First-principles data

AlFeY (Imma)
functional: r²SCAN
remark: the magnetic order is undecided
largest atom-resolved magnetic moment: 2.76 μ_B
volume magnetization μ_0M: 0.00 T
absolute spin polarisation at the Fermi level: 0.00 %
E(lowest non-FM order) − E(FM): -4 meV per magnetic atom
experiment: AlFeY (MgZn2 type, P63/mmc): saturation moment per atom = 0.033 μB

Fe7As17 (C2/m)
functional: r²SCAN
remark: the magnetic order is undecided
largest atom-resolved magnetic moment: 1.31 μ_B
volume magnetization μ_0M: 0.08 T
absolute spin polarisation at the Fermi level: 56 %

In2NiCaO5 (C2/m)
functional: r2SCAN+U
largest atom-resolved magnetic moment: 1.67 μ_B
volume magnetization μ_0M: 0.00 T
E(lowest non-FM order) − E(FM): -70 meV per magnetic atom

CrFe3O8 (Cmmm)
functional: r²SCAN
remark: the magnetic order is undecided
largest atom-resolved magnetic moment: 3.02 μ_B
volume magnetization μ_0M: 0.20 T
absolute spin polarisation at the Fermi level: 100 %
E(lowest non-FM order) − E(FM): -98 meV per magnetic atom

InRhVO6 (P-1)
functional: r²SCAN
remark: the magnetic order is undecided
largest atom-resolved magnetic moment: 0.45 μ_B
volume magnetization μ_0M: 0.10 T
E(lowest non-FM order) − E(FM): 0.0 meV per magnetic atom

W2V2SrRa3O12 (R-3)
functional: r2SCANh
largest atom-resolved magnetic moment: 1.96 μ_B
volume magnetization μ_0M: 0.00 T
E(lowest non-FM order) − E(FM): -98 meV per magnetic atom

SrCo2NbN3 (Cmmm)
functional: r²SCAN
remark: the magnetic order is undecided
largest atom-resolved magnetic moment: 2.10 μ_B
volume magnetization μ_0M: 0.40 T
absolute spin polarisation at the Fermi level: 62 %
E(lowest non-FM order) − E(FM): 0.0 meV per magnetic atom

AlIrFe (C2/m)
functional: r2SCAN+rVV10
largest atom-resolved magnetic moment: 3.20 μ_B
volume magnetization μ_0M: 0.88 T
absolute spin polarisation at the Fermi level: 9 %
E(lowest non-FM order) − E(FM): 87.9 meV per magnetic atom